First-principles data

According to r²SCAN+rVV10, the band of the rock of SiH2 bonded to Cl and Si (mixed with the motion of the slab's own bonds; one mode per cell) at the reacting site after the step SiH2Cl2(g) → SiH2Cl* + Cl* (at the two atoms of one dimer (bare Si and bare Si)) on (2×1) Si(001) with H termination everywhere else (simulation cell of 2.4 nm²) (remark: the product may have lower forms) has a vibrational frequency in the harmonic approximation of 478 cm^-1.

At the r²SCAN+rVV10 level, a loss peak (mostly the O-H stretch of weakly hydrogen-bonded OH bonded to Si) in the infrared difference spectrum (after less before, reacting groups only, field normal to the surface, 20 cm-1 line width) of the step O-H* + MoOCl4 → O-MoOCl3* + HCl on α-cristobalite SiO2(101) with 4.9 single silanols per nm² (1.6 nm² cell) (remark: such values missed their lab check in r2SCAN+rVV10; the product may have lower forms) shows a vibrational frequency in the harmonic approximation of 3697 cm^-1.